Calculated properties

When a Se vacancy (VSe) in skippenite (Bi$_2$TeSe$_2$) is calculated with the study of a defect in HSE06 (with r²SCAN+rVV10's lattice and size correction), the distance of the deepest anion-vacancy transition level from the closest band edge in HSE06 is 0.25 eV and the donor ionisation energy E$_C$ − E$_D$ calculated with HSE06 is 0.25 eV. When Se vacancy in orthorhombic BiSbSe3 [Pnma] is calculated with the study of a defect in HSE06 (with r²SCAN+rVV10's lattice and size correction), the distance of the deepest anion-vacancy transition level from the closest band edge in HSE06 is 0.29 eV and the donor ionisation energy E$_C$ − E$_D$ calculated with HSE06 is 0.29 eV. When O vacancy in KNaPrNbO5 [P4/nmm] is calculated with the study of a defect in HSE06 (on r²SCAN's structures) (remark: 4f levels left out), the distance of the deepest anion-vacancy transition level from the closest band edge in HSE06 is 1.03 eV and the donor ionisation energy E$_C$ − E$_D$ calculated with HSE06 is 1.01 eV. When Se vacancy in YSb3Se6 [P21/m] is calculated with the study of a defect in HSE06 (in r²SCAN+rVV10's lattice), the distance of the deepest anion-vacancy transition level from the closest band edge in HSE06 is 0.50 eV and the donor ionisation energy E$_C$ − E$_D$ calculated with HSE06 is 0.50 eV.